Formula  Symmetry  System  Functional  Remark  Result
triclinic Mg₂InWO₆  P1, triclinic  -  r2SCAN+U and HSE06  signs depend on the cell's orientation  piezoelectric strain coefficient (d31) 0.2 pC/N; piezoelectric strain coefficient (d32) -0.2 pC/N; piezoelectric strain coefficient (d33) -1.3 pC/N; piezoelectric strain coefficient (d34) 0.5 pC/N; piezoelectric strain coefficient (d35) 6.1 pC/N; piezoelectric strain coefficient (d36) -3.8 pC/N
Rb3Li2GaMo4O16  I-42d  -  r2SCAN meta-GGA  without LO-TO splitting  highest zone-center phonon 961 cm-1
KAg2SbS4  I-42m  -  r2SCAN+rVV10 and r2SCAN  -  strongest infrared line 379 cm-1; strongest infrared line's intensity 462 km/mol; total infrared intensity 1543 km/mol; highest polar longitudinal frequency 392 cm-1
monoclinic Li₂WO₃(TeO₃)  P2₁/c, monoclinic  absolute temperature 300 K  r2SCAN meta-GGA  -  lattice thermal conductivity within one 100 nm grain (a) 2.2 W/(m K); lattice thermal conductivity within one 100 nm grain (b) 1.4 W/(m K); lattice thermal conductivity within one 100 nm grain (c) 1.7 W/(m K)